DFT results

According to ωB97X-D3(BJ), the transition state of the gas-phase protolysis Ir(EtCp)(CO)2 + CH3OH → Ir(CH3O)(CO)2 + EtCpH (singlet path; EtCpH: 1-ethylcyclopentadiene) has a distance between the Ir and C atoms of the bond being broken of 2.36 Å, a Mayer bond order of the breaking Ir–C bond of 0.72, a distance between the H and O atoms of the bond being broken of 1.35 Å, a Mayer bond order of the breaking H–O bond of 0.29, a forming Ir–O bond length of 2.04 Å and a MBO(Ir···O) for the bond being formed of 0.49.